formula; space group; functional; heat of formation [eV/atom]
CaIn2N2; P63/mmc, #194; r²SCAN; -0.57
Sb2As2Se5I2; C2; r2SCAN+rVV10; -0.23
KLiZn2Bi2; P-3m1, #164; r²SCAN; -0.34
KNaH2; R-3m; r²SCAN; -0.26
Li3ReO5; P21, #4; r²SCAN; -2.03
Lu5YCu4; Cm, #8; r²SCAN; -0.19
MgAl2SiP4; I-4, #82; r²SCAN; -0.61
LuBiTe3; R3m; r2SCAN+D4; -0.89